{"compound": "orthorhombic AlZrZn2", "space_group": "Amm2", "method": "HSE06 hybrid DFT", "remark": "doubtful: it includes the strain energy of another functional's geometry", "formation energy from the elements [eV/atom]": -0.17}
{"compound": "MnRuNiAl", "space_group": "F-43m", "system": "+2.25% uniaxial strain along [001]", "method": "r2SCAN meta-GGA", "volumetric mass density [g/cm^3]": 7.856, "mean NN distance [angstrom]": 2.551, "shortest bond length from Mn to its first coordination sphere [angstrom]": 2.551, "longest Mn bond length in the first coordination shell [angstrom]": 2.551, "mean transverse strain ε_trans [%]": -0.733}
{"compound": "HgSO4", "space_group": "Pmn21", "method": "PET-OMAD-S (machine-learned potential)", "bulk modulus [GPa]": 65}
{"compound": "tetragonal Al2TeSe4", "space_group": "I4/m", "system": "-1% (001) biaxial strain", "method": "PET-MAD-S 1.6 (machine-learned potential)", "elastic strain energy [meV/atom]": 0.682, "mean in-plane stress (negative in compression) [GPa]": -0.412}
{"compound": "tetragonal CoRuAg", "space_group": "I4mm", "method": "PET-OMat-S (machine-learned potential)", "remark": "without LO-TO splitting", "highest phonon wavenumber at q = 0 (without LO–TO splitting) [1/cm]": 245}
{"compound": "tetragonal Ba4CaBi2O2", "space_group": "P4/mmm", "method": "HSE06 hybrid DFT", "formation energy from the elements [eV/atom]": -1.81}
{"compound": "Ti2Te", "space_group": "P63/mmc", "method": "r2SCAN meta-GGA", "V/N [Å³/atom]": 20.2}
{"compound": "KBiZr2O6", "space_group": "P4mm", "method": "DFT (PBEsol)", "remark": "without LO-TO splitting", "highest phonon wavenumber at q = 0 (without LO–TO splitting) [1/cm]": 765}